Simulation summary

formula	theory	result
Cl–Si–Si–H surface dimer under −1% strain	VASP (PBE, initial state)	left-atom Si 2p BE shift 0.68 eV; right-atom Si 2p core level shift -0.06 eV
CH2-bridged Si(O)(O)–Si surface dimer with one H atom on each side	VASP (PBE, half hole)	left-atom Si 2p BE shift 2.93 eV; right-atom Si 2p core level shift 0.79 eV
HS–Si–NH–Si(O)–PH2 dimers at −0.5% strain	Quantum ESPRESSO (PBE, equivalent core)	left-atom Si 2p BE shift 1.19 eV; right-atom Si 2p core level shift 1.45 eV
Si(O)(O)–Si dimer bearing HO on the left and CCH on the right (−1% applied strain)	VASP (PBE, initial state)	left-atom Si 2p BE shift 1.46 eV; right-atom Si 2p core level shift 0.10 eV
HS–Si–O–Si–NH2 dimer under +0.5% strain	VASP (PBE, half hole)	left-atom Si 2p BE shift 1.51 eV; right-atom Si 2p core level shift 1.27 eV
HO–Si–O–Si(O)–OH surface dimer under −1% strain	Quantum ESPRESSO (PBE, equivalent core)	left-atom Si 2p BE shift 1.90 eV; right-atom Si 2p core level shift 2.40 eV
Cl–Si(O)–Si–CH3 dimer under a strain of +1%	Quantum ESPRESSO (PBE, equivalent core)	left-atom Si 2p BE shift 1.18 eV
HO–Si(O)–NH–Si(O)–CH3 dimers at +0.5% strain	VASP (PBE, half hole)	left-atom Si 2p BE shift 1.71 eV; right-atom Si 2p core level shift 1.26 eV
Br–Si–NH–Si(O)–OCH3 surface dimer (ε = −1.9%)	VASP (PBE, half hole)	left-atom Si 2p BE shift 1.38 eV; right-atom Si 2p core level shift 1.80 eV
O-bridged Si dimer terminated by H (left) and NH2 (right) at a strain of +0.5%	r2SCAN ΔSCF with a full core hole	left-atom Si 2p BE shift 1.19 eV; right-atom Si 2p core level shift 1.34 eV
H–Si–NH–Si–F surface dimer (ε = +1%)	Quantum ESPRESSO (PBE, equivalent core)	left-atom Si 2p BE shift 0.89 eV; right-atom Si 2p core level shift 1.77 eV
HO–Si–O–Si(O)–OCH3 surface dimer under −1% strain	Quantum ESPRESSO (PBE, equivalent core)	left-atom Si 2p BE shift 1.91 eV; right-atom Si 2p core level shift 2.34 eV
H3CO–Si–Si(O)–H surface dimer under +1% strain	Quantum ESPRESSO (PBE, equivalent core)	left-atom Si 2p BE shift 0.66 eV
Si–CH2–Si dimer bearing H2N on the left Si atom and CH3 on the right	VASP (PBE, half hole)	left-atom Si 2p BE shift 0.70 eV; right-atom Si 2p core level shift 0.64 eV
HCC–Si–O–Si–H surface dimer under −1% strain	VASP (PBE, half hole)	left-atom Si 2p BE shift 1.34 eV; right-atom Si 2p core level shift 0.95 eV
H2N-Si-NH-Si(NH)-F dimer configuration (ε = +0.5%)	Quantum ESPRESSO (PBE, equivalent core)	left-atom Si 2p BE shift 1.37 eV; right-atom Si 2p core level shift 2.00 eV